crystal	symmetry	system	functional	remark	result
the gas-phase dissociative electron attachment e⁻ + GeH3Et → GeH2Et + H⁻	-	-	PBE0-D3(BJ)//ωB97X-D3(BJ)	not checked against measurements	reaction threshold energy from thermochemistry at 0 K 2.87 eV
cubic diamond (carbon)	-	substitutional Na atom (NaC), defect density 1e20 cm-3, +1 charge state, 2 unpaired spins, electron-phonon scattering not included	HSE06 (partly with r2SCAN force constants) + T-matrix and Boltzmann transport	the same calculation in r2SCAN missed its lab check on dopants that give free carriers; leaves out scattering by the defect's spin or reorientation; rough, as its spin state depends on the k-points	mean phonon-defect scattering rate τ⁻¹ at a frequency of 4 THz 3.3 ns⁻¹; mean phonon-defect scattering rate τ⁻¹ at a frequency of 6 THz 700 ns⁻¹; mean phonon-defect scattering rate τ⁻¹ at a frequency of 8 THz 49 ns⁻¹; mean phonon-defect scattering rate τ⁻¹ at a frequency of 12 THz 58 ns⁻¹; mean phonon-defect scattering rate τ⁻¹ at a frequency of 16 THz 140 ns⁻¹; mean phonon-defect scattering rate τ⁻¹ at a frequency of 24 THz 130 ns⁻¹
amorphous HfO2 with 6.7 OH per 100 Å² of surface	-	tricarbonyl(trimethylenemethane)ruthenium adsorbed on a full inhibitor layer of trimethoxy(propyl)silane (bound by Si(nPr)(OMe)3 + H* → SiC5H13O2* + CH4O; 2.5 per nm²), in-plane cell area 1.19 nm²	optB88-vdW//r2SCAN+rVV10	not checked against measurements; one patch of a glass that a learned potential made	E_ads of the molecule (negative = bound) -0.67 eV
free pair of neutral neon and tellurium atoms	-	sign convention: + for a positive Te end, state: lowest found	scalar-relativistic r2SCAN	-	dipole at 3 Å internuclear separation -0.24 D; dipole at 3.25 Å internuclear separation -0.13 D
Mo(110) with adsorbed MoOBr2	-	-	rev-vdW-DF2	this method missed its lab check on binding energies; some starts fell apart, so it may be short-lived	ΔG_ads (harmonic approximation, 200 °C, 10 Pa) -3.80 eV; ΔG_ads (harmonic approximation, 300 °C, 10 Pa) -3.51 eV; ΔG_ads (harmonic approximation, 400 °C, 10 Pa) -3.22 eV
cubic nickel monoaluminide	Pm-3m	step running along the [001] direction on the (110) facet, unreconstructed single-layer step, vicinal (430) surface, terrace width 14.2 Å, second most stable edge termination in PBEsol at mid-range chemical potentials, lowest-coordinated atom Ni (CN 8), deficit of 0.5 Al atoms per period relative to bulk and terraces	LDA on rescaled PBEsol geometries	the same calculation in r2SCAN+rVV10 missed its lab check	ledge energy per edge period with μ at the mean of its pure-element bounds 989 meV; formation energy per unit length of step edge (chemical potentials centered between the pure-element bounds) 348.6 meV/Å; nickel-rich step-edge formation energy per repeat (μ_Ni at its pure-element value) 634 meV; aluminum-rich step-edge formation energy per repeat (μ_Al at its pure-element value) 1344 meV
hexagonal Laves phase ReBe2	-	at the r2SCAN equilibrium geometry	PBEsol + Boltzmann transport with a constant mean free path	the same calculation in r2SCAN missed its lab check	295 K Hall concentration (unsigned, from the mean Hall coefficient) 9.00 ×10²² cm⁻³; μ_H/λ at 295 K (mean free path λ in nm) 0.725 cm2/V·s
amorphous Al2O3 with 7.2 × 10¹⁴ F atoms/cm²	-	reaction F* + HfCl4 → Cl* + HfFCl3, in-plane cell area 1.11 nm²	optB88-vdW//r2SCAN+rVV10	r2SCAN+rVV10 missed its lab check on barriers; a higher saddle may lie on the way; a lower path may exist; one patch of a glass that a learned potential made; other bonds change too; the saddle may be that of another motion; the slab has a lower form	E_TS relative to the separated reactants -0.71 eV
monoclinic P21/c HfO2 with 3.12% cation-site Mg doping and 1.56% of O sites vacant for charge compensation	-	lattice-matched to the polar phase's (001) plane under +3% biaxial strain, own minimum-energy orientation, cation disorder from a single Hf31MgO63 SQS	r2SCAN+rVV10	not checked against measurements	mean static relative permittivity at constant strain 17.4; static out-of-plane κ at fixed strain, long and twofold axes in the film plane 19.1; ε_∞ (mean) 4.49; smallest principal component of the clamped static dielectric tensor 14.9; intermediate principal clamped static permittivity ε^S 18.2; largest principal static ε_r at constant strain 19.2
alpha-quartz silicon(IV) oxide	-	substitutional Ag on the Si site (AgSi), ground-state configuration in each charge state	HSEsol	depends on the cell's size; not checked against measurements	relaxation volume in charge state -1 with the Fermi level at the valence band maximum 32.9 Å³; charge-state -1 relaxation volume, Fermi level pinned to the conduction band edge 16.2 Å³; rate of change of the formation energy with equibiaxial tensile strain in (001), charge -1, Fermi level at the top of the valence band -87 meV/%; strain derivative of the defect formation energy for uniaxial stress along [100] (tensile strain positive), charge state -1, E_F at the VBM, minimum over defect orientations -42 meV/%; maximum strain derivative of the defect formation energy over orientations, uniaxial tension along [100], charge state -1, Fermi level at the VBM -32 meV/%
the reactant complex of the gas-phase reaction WCl5 + Si(OH)(OSiH3)3 → W(OSi(OSiH3)3)Cl4 + HCl	-	doublet; second reactant: a molecular model of a lone silanol; surface modeled: silica	PW6B95-D3(BJ)//ωB97X-D3(BJ)	not checked against measurements; strong spin-orbit coupling is left out	enthalpy at 298 K with respect to the infinitely separated reactants -92.1 kJ mol⁻¹
SiH3N(C(CH3)(NCH3))(CH3) adsorbed on Sc/Si-terminated ScSi(010) (axes c < a < b)	-	-	rev-vdW-DF2	this method missed its lab check	energy of adsorption (negative = exothermic) -2.36 eV; formation energy with CH4(g), NH3(g), SiH4(g) and H2(g) as reference species 1.91 eV
gas-phase dissociative electron attachment e⁻ + AcOtBu → CH3C(O)OC(CH3)2 + CH3⁻	-	parent molecule: tert-butyl acetate	B2GP-PLYP-D3(BJ)//ωB97X-D3(BJ)	not checked against measurements	reaction threshold energy from thermochemistry at 0 K 3.68 eV
breakdown of Zn(C2H5)Cl already adsorbed on rhodium (111) into ZnCl* and C2H5*	-	-	harmonic transition-state theory on RPBE//rev-vdW-DF2	only an estimate, as no saddle converged; a reactant or product has no intact minimum	log10(k_rev/s⁻¹) at 300 °C, per site at unit coverages 4.6
O_i defect in amorphous In-Zn oxide, cation ratio In:Zn = 5:1	-	at a site where it rests at charge 0 as a peroxide ion, with O bonded to In at 2.26 Å, In at 2.33 Å, and O bonded to Zn at 2.06 Å, In at 2.29 Å, In at 2.36 Å, Fermi level at the conduction band minimum, against ½O2	HISS	a learned potential made the glass; not checked against measurements, and a related check on crystals missed; one site in one model	charged-state formation energy (q = 0) 0.37 eV; charged-state formation energy (q = -2) -1.36 eV
gaseous SnMeI⁻	-	doublet, anion of: iodo(methyl)tin	ωB97X-D3(BJ)	-	Hirshfeld partial charge on tin -0.24 e; Hirshfeld charge of the methyl ligand -0.31 e; Hirshfeld partial charge on iodine -0.45 e; Hirshfeld ρ_s(Sn) 0.87; Hirshfeld spin population ρ_s(CH₃) 0.07; Hirshfeld ρ_s(I) 0.07
wurtzite AlN with 16.7% Sc on the cation sublattice	-	(0001)-oriented film at 0% biaxial strain, single Al40Sc8N48 special quasirandom structure	HSE06 on r2SCAN+rVV10 geometries	this method missed its lab check	theoretical VBM–CBM gap (counting any defect levels) 5.16 eV
bare RuAl (110) substrate	-	surface Ru atom (bonded to 6 Al and 4 Ru, and to O of the adsorbate; level with the adsorbate-free surface's top heavy atom) beside reacted NO (split into N (on Al and Ru) and O (on Al and Ru)), areal coverage of 1.00 per square nanometer	PBEsol ΔSCF on r2SCAN+rVV10 geometries	its lab check passed, but had no case like this; its calibration, in a metal, may not carry over; other products may be lower	ruthenium 3d5/2 electron binding energy below the Fermi level after calibration against a single experimental peak 278.70 eV
short-circuited Al/PbZr0.5Ti0.5O3/Al heterostructure (tetragonal P4mm film, all layers (001)-oriented)	-	17 cation planes thick, ending in (Zr,Ti)O2, ordered alloy, fcc Al strained to fit the film, abrupt single-domain model, planes counted from the interface that the polarization points away from	r2SCAN+rVV10	not checked against measurements	layer-resolved out-of-plane cation–anion polar shift (cation layer 13) 0.39 Å; layer-resolved out-of-plane cation–anion polar shift (cation layer 14) 0.52 Å; layer-resolved out-of-plane cation–anion polar shift (cation layer 15) 0.39 Å; layer-resolved out-of-plane cation–anion polar shift (cation layer 16) 0.48 Å; layer-resolved out-of-plane cation–anion polar shift (cation layer 17) 0.46 Å
wet chemical oxidation of the Si-Ge bond in SiGe (cluster model SiH2(GeH3)-GeH3) by ClO⁻ in water	-	explicit solvation by 3 extra waters, 1 molar etchant, oxidation in more than one elementary step	ωB97M-V/C-PCM//B3LYP-D4	this method missed its lab check	Gibbs free energy of association of the separated reactants into the reactant complex at 25 °C 43.0 kJ mol⁻¹; ΔG_TS1 relative to the sum of the isolated reactants (Si–O bond making, T = 25 °C) 43.3 kJ mol⁻¹; ΔG_IM relative to the sum of the isolated reactants (adduct intermediate, T = 25 °C) 37.1 kJ mol⁻¹; Gibbs energy of the second transition state relative to the separated reactants (Ge-O forms, Si-Ge breaks and O-Cl breaks, 25 °C) 55.0 kJ/mol; free energy of the product complex with respect to the isolated reactants at 25 °C -369.3 kJ mol⁻¹
an isolated pair of neutral Li and K atoms	-	lowest electronic state found, the interaction energy over the bare nuclei's repulsion	scalar-relativistic r2SCAN	not checked against measurements	screening function χ at an internuclear separation of 0.25 Å 0.290; screening function χ at an internuclear separation of 0.3 Å 0.240; screening function χ at an internuclear separation of 0.35 Å 0.197; screening function χ at an internuclear separation of 0.4 Å 0.163; screening function χ at an internuclear separation of 0.45 Å 0.136; screening function χ at an internuclear separation of 0.5 Å 0.115
NMe3 adsorbed on bare α-MoO3(010)	-	coverage 0.77 per nm², intact	r2SCAN+rVV10	the gap nearly closes, so it's sensitive to the cell and method	Bader net charge on the adsorbed molecule or its fragments 0.49 e; vacuum energy level shift on adsorption -1.46 eV; absolute Hirshfeld spin moment of the adsorbate 0.52 μ_B
amorphous In2O3	-	In atom (bonded to 6 O; 2.51 Å from the defect) at interstitial H (charge +1; as a hydroxyl; nearest metals In at 2.5 Å, In at 2.5 Å, In at 2.6 Å, In at 2.7 Å and In at 2.8 Å)	HSE06 on r2SCAN geometries	such values missed their lab check, which had only other elements; a learned potential made the glass	¹¹⁵In NMR quadrupolar coupling parameter C_Q -243 MHz
gas-phase dissociative electron attachment e⁻ + EtCpH → EtCp⁻ + H	-	parent molecule: 1-ethylcyclopentadiene	PBE0-D3(BJ)//ωB97X-D3(BJ)	not checked against measurements	reaction threshold energy from thermochemistry at 0 K 1.66 eV
N dangling bond (backed by three Al) with added H near the interface of Al2O3 on Al0.25Ga0.75N(0001)	-	1.3 Å inside Al0.25Ga0.75N from interface 2, Al2O3/Al0.25Ga0.75N on the (000-1) N face	HSE	one site in one model; a lower structure may be missing; not checked against measurements	passivation reaction energy relative to H2 molecules, with the Fermi level at Al0.25Ga0.75N midgap (negative if exothermic) -2.20 eV
aqueous hydrolysis of the silicon model compound SiH(OH)2-SiH3 at the Si-Si bond	-	+3 explicit H2O, pure H2O, direct, no adduct	DLPNO-CCSD(T)/CBS//B3LYP-D4 plus ωB97M-V/SMD solvation	this method missed its lab check	ΔG‡ at 25 °C (maximum rise in G from the reactants or any prior minimum) 106.9 kJ mol⁻¹; log₁₀(k_TST/s⁻¹) per bond (pure H₂O, 25 °C) -5.9
gas-phase ion-pair formation e⁻ + InMe2(StBu) → InMe(StBu)⁺ + CH3⁻ + e⁻	-	-	PBE0-D3(BJ)//ωB97X-D3(BJ)	not checked against measurements	reaction threshold energy from thermochemistry at 0 K 8.68 eV
cubic wolfram	Pm-3n	H interstitial migration	PBEsol on rescaled r2SCAN geometries	the same calculation in r2SCAN missed its lab check on activation energies	3D migration energy barrier E_m without zero-point correction 0.30 eV; E_m for 3D diffusion (incl. r2SCAN ZPE) 0.28 eV
[NbOCl(OH)2(H2O)2](aq) (distorted O_h, singlet) → [NbOCl(OH)2(H2O)](aq) (TBP, singlet)	-	H₂O(l) used to balance the equation	ωB97M-V/SMD//B3LYP-D4 with no outer waters	not checked against measurements	ΔG⦵ at 25 °C 20.6 kJ mol⁻¹
gaseous Pt(O2CH)⁻	-	singlet, rearranged, anion of: (formato)platinum	B2GP-PLYP-D3(BJ)//ωB97X-D3(BJ)	-	electronic energy of the triplet state with respect to the singlet state 0.59 eV
gas-phase dissociation SiH(OEt)⁺ → SiH + OEt⁺ (rearranged)	-	-	ωB97M-V//ωB97X-D3(BJ)	not checked against measurements	E_diss at 0 K 2.62 eV
dangling bond on an As atom bonded to one Al, one Ga and one In, near the interface of Al2O3 with As-terminated In0.5Ga0.5As(001)	-	1.0 Å into the In0.5Ga0.5As from interface 2, the lower As-terminated (001) face of In0.5Ga0.5As against Al2O3, total charge 0, reaction: As• + H2 → As-H + H	r²SCAN	one path at one site in one model; the released atom ends up bonded, not free; the end is hardly a minimum; not checked against measurements	backward barrier 0.02 eV; reaction energy ΔE_r (E_FS − E_IS) 0.75 eV